Task: estimate the r2SCAN result for Sr2PdSn6 (Amm2).
Answer: formation energy per atom -0.48 eV atom⁻¹

Task: estimate the r2SCAN result for monoclinic Fe3Ni6Ir (#11).
Answer: formation energy per atom -0.07 eV atom⁻¹

Task: estimate the r2SCAN result for orthorhombic FeGaGe (#70).
Answer: formation energy per atom 0.03 eV atom⁻¹

Task: estimate the r2SCAN result for AgAu8Zn6 (R-3).
Answer: formation energy per atom -0.15 eV atom⁻¹

Task: estimate the r2SCAN result for cubic ScNiRhGa (#216).
Answer: formation energy per atom -0.74 eV atom⁻¹

Q: What does r2SCAN give for monoclinic Lu2Te4O11 (#15)?
A: The formation energy per atom is -1.97 eV atom⁻¹.

Q: What does r2SCAN give for tetragonal ZnInAlS4 (#82)?
A: The formation energy per atom is -1.01 eV atom⁻¹.

Q: What does r2SCAN give for HoCo2In (Pmma)?
A: The formation energy per atom is -0.31 eV atom⁻¹.

Q: What does r2SCAN give for rhombohedral Ba4ScRu3O12 (#166)?
A: The formation energy per atom is -2.41 eV atom⁻¹.

Task: estimate the r2SCAN result for orthorhombic YPTe (#62).
Answer: formation energy per atom -1.30 eV atom⁻¹

Task: estimate the r²SCAN+rVV10 result for monoclinic Tl3TmBi2Se6 (#12).
Answer: formation energy per atom -0.87 eV atom⁻¹

Task: estimate the r²SCAN+rVV10 result for AgHgCdCl5 (C2/c).
Answer: formation energy per atom -0.94 eV atom⁻¹

Task: estimate the r²SCAN+rVV10 result for trigonal KCuOsBr6 (#149).
Answer: formation energy per atom -0.60 eV atom⁻¹

Task: estimate the r²SCAN+U+rVV10 result for monoclinic KCuMgCl5 (#15).
Answer: formation energy per atom -1.61 eV atom⁻¹

Task: estimate the r²SCAN+rVV10 result for tetragonal CaMgSb (#139).
Answer: formation energy per atom -0.87 eV atom⁻¹

Task: estimate the r2SCAN result for monoclinic Ca3Pd3Sn8 (#12).
Answer: formation energy per atom -0.49 eV atom⁻¹

Q: What does r²SCAN+rVV10 give for rhombohedral Bi3MnSe6 (#146)?
A: The formation energy per atom is -0.42 eV atom⁻¹.

Q: What does r²SCAN+rVV10 give for orthorhombic PtHI (#40)?
A: The formation energy per atom is -0.08 eV atom⁻¹.

Q: What does r2SCAN give for triclinic Bi3MgZn2O8 (#2)?
A: The formation energy per atom is -1.51 eV atom⁻¹.

Task: estimate the r2SCAN result for orthorhombic YSi3 (#63).
Answer: formation energy per atom -0.34 eV atom⁻¹

Task: estimate the r2SCAN result for hexagonal ScWC2 (#194).
Answer: formation energy per atom -0.46 eV atom⁻¹

Task: estimate the r2SCAN result for ZrRh2In2 (P-3m1).
Answer: formation energy per atom -0.63 eV atom⁻¹

Q: What does r2SCAN give for cubic Ta4Ru2N (#227)?
A: The formation energy per atom is -0.65 eV atom⁻¹.

Task: estimate the r²SCAN+U result for monoclinic Li6NiFe(CO3)2(PO4)2 (#6).
Answer: formation energy per atom -2.19 eV atom⁻¹

Task: estimate the r²SCAN+rVV10 result for K2LiTl3Cl6 (C2/m).
Answer: formation energy per atom -1.68 eV atom⁻¹

Task: estimate the r2SCAN result for orthorhombic Ti2AuZn6 (#65).
Answer: formation energy per atom -0.17 eV atom⁻¹

Q: What does r²SCAN+rVV10 give for tetragonal Fe2TeSe (#99)?
A: The formation energy per atom is -0.24 eV atom⁻¹.

Q: What does r²SCAN+rVV10 give for monoclinic Li2Sr2UTe5 (#12)?
A: The formation energy per atom is -1.44 eV atom⁻¹.

Task: estimate the r²SCAN+rVV10 result for monoclinic Cm4Po3S4 (#12).
Answer: formation energy per atom -1.78 eV atom⁻¹

Task: estimate the r2SCAN result for Sr3Al2SnO9 (P-3m1).
Answer: formation energy per atom -2.71 eV atom⁻¹

Task: estimate the r2SCAN result for hexagonal InNb3S6 (#193).
Answer: formation energy per atom -1.19 eV atom⁻¹

Q: What does r2SCAN give for monoclinic Ti5Ta5Mo2 (#12)?
A: The formation energy per atom is -0.01 eV atom⁻¹.